Simulation summary

r2SCAN+rVV10 run on stibnite Sb₂S₃, Ru interstitial (remark: this charge state isn't settled) finished: ruthenium Bader net charge at a total defect charge of +4 = 0.71 e
r²SCAN run on bixbyite Sc₂O₃, Ru incorporated on the Sc sublattice, site 8a, first coordination shell 6 × O, average site–O distance 2.12 Å finished: ruthenium Bader net charge at a total defect charge of +4 = 2.34 e, ruthenium Bader net charge at a total defect charge of +3 = 2.27 e, ruthenium Bader net charge at a total defect charge of +2 = 2.16 e, ruthenium Bader net charge at a total defect charge of +1 = 1.88 e, ruthenium Bader net charge at a total defect charge of 0 = 1.51 e, ruthenium Bader net charge at a total defect charge of -1 = 1.11 e